Simulation summary

Q: What does DFT-r2SCAN give for Cu3Cr8SnS16 (space group R3m)?
A: The net moment is 0.82 μB/atom.

Q: What does r2SCAN+U+rVV10 give for NaIn2VCl6 (space group No. 58)?
A: The electrons per atom (filled shells, In 5s) is 1.9, the band centre from the valence band top (filled shells, In 5s) is -1.86 eV, the electrons per atom (filled shells, In 5p) is 0.7, the electrons per atom (filled shells, V 3d) is 3.4, the band centre from the valence band top (filled shells, V 3d) is -2.00 eV and the electrons per atom (filled shells, Cl 3p) is 5.5.